| Formula | Space group | Case | Method | Mean lattice thermal conductivity in grains of 20 nm at 300 K by the Boltzmann equation in a learned potential, with one element's mass changed [W/(m K)] |
|---|---|---|---|---|
| copper aluminum oxide (CuAlO$_2$) | No. 166 | temperature: 300, grain: 20, mass of: Cu, mass: 23.0 | Boltzmann equation in PET-MAD, on a structure that the potential relaxed and DFT didn't, with Cu's mass set to 23 | 18.68 |
| HfSnO$_4$ (hafnium tin oxide) | No. 65 | temperature: 300, grain: 20, mass of: Sn, mass: 178.5 | Boltzmann equation in PET-MAD, on a structure that the potential relaxed and DFT didn't, with Sn's mass set to 178.5 | 9.82 |